Calculated properties

| Formula | Symmetry | Case | Functional | E_vac − E_F [eV] | experiment |
|---|---|---|---|---|---|
| YRuB2 | Pnma | (100) surface, ending in Ru over 2 B | r²SCAN | 4.07 | - |
| HoPdGa | Pnma | (001) surface, ending in Ga over Pd | r²SCAN | 4.17 | - |
| double perovskite ReMgBa2O6 | - | (100) face, O-terminated, with 2 Ba beneath | r²SCAN | 1.81 | - |
| Cu5La5O13 | P4/m | (210) face, CuO-terminated, with O and La2CuO beneath | r²SCAN | 4.84 | - |
| Ta2MnTe6 | C2/m | (20-1) face, Te-terminated, with 2 Te beneath | r2SCAN+rVV10 | 5.05 | - |
| AlLa | Cmcm | (100) face, La-terminated, with 2 Al beneath | r²SCAN | 2.28 | - |
| In5Bi | R32 | (0001) surface, ending in 3 In over In | r²SCAN | 3.84 | - |
| Ga2Ti5C3 | R-3m | (0001) face, Ga-terminated, with Ti and C beneath | r²SCAN | 4.50 | - |
| pyrite-type CuTe2 | - | (210) face, terminated by 2 Te, with Cu beneath | r²SCAN | 5.06 | - |
| Mg6Sc2Y | P6/mmm | (0001) face, YSc2-terminated, with 6 Mg beneath | r²SCAN | 2.69 | - |
| W | Pm-3n | (111) surface, ending in W over 3 W | r²SCAN | 4.23 | W (Im-3m): work function 4.38 eV (single crystal, (111) face, from Richardson plot, thermionic emission) |
| AuPt4U | F-43m | (100) face, terminated by a half layer of Au, with 2 Pt beneath | r²SCAN | 5.05 | - |
| ZnPdEr | P-62m | (10-10) face, ZnPdEr-terminated, with Zn beneath | r²SCAN | 3.47 | - |
| Au2SrSi2 | I4/mmm | (001) face, terminated by a half layer of Sr, with Si beneath | r²SCAN | 2.52 | - |
| InPt4Eu | F-43m | (100) face, terminated by 2 Pt, with In beneath | r²SCAN | 4.76 | - |
| HfTiN2 | R-3m | (10-11) surface, ending in half a plane of Ti over N | r²SCAN | 3.42 | - |
| VCr3InTe8 | R3m | (01-12) face, terminated by 2 Te, with Cr2Te2 beneath | r2SCAN+rVV10 | 5.28 | - |
| Cr3GaC | Pm-3m | (110) surface, ending in half a plane of Cr over CrGaC | r²SCAN | 3.51 | - |
| Nb2VSe4 | C2/m | (40-1) surface, ending in Se over V and Nb | r²SCAN | 3.73 | - |
| B2 ZnY | Pm-3m | (110) face, ZnY-terminated, with ZnY beneath | r²SCAN | 3.61 | - |
| MgLa3O | Pm-3m | (110) face, LaMgO-terminated, with 2 La beneath | r2SCAN+rVV10 | 2.67 | - |
| AgPt2Ni | R-3m | (0001) face, Ag-terminated, with Pt beneath | r²SCAN | 4.72 | - |
| PdY6Te2 | Pnma | (101) face, Y-terminated, with Y and Y beneath | r2SCAN+rVV10 | 3.35 | - |
| AgCa2Si3 | Fmmm | (010) face, AgSi3-terminated, with 2 Ca beneath | r²SCAN | 4.79 | - |